Computed values

yttrium bismuthide (P6₃/mmc, No. 194); r2SCAN+rVV10; average Bader charge of Y 1.69 e; average Bader charge of Bi -1.69 e
GaSe (P-6m2); r2SCAN+rVV10; average Bader charge of Ga 0.73 e; average Bader charge of Se -0.73 e
NaCmCl₄ (P1̄, No. 2); r2SCAN+rVV10; average Bader charge of Na 0.90 e; ⟨q_Bader⟩(Cm) 2.07 e; average Bader charge of Cl -0.74 e
AgAs₁₅ (P1̄, No. 2); r2SCAN+rVV10; average Bader charge of Ag 0.17 e; average Bader charge of As -0.01 e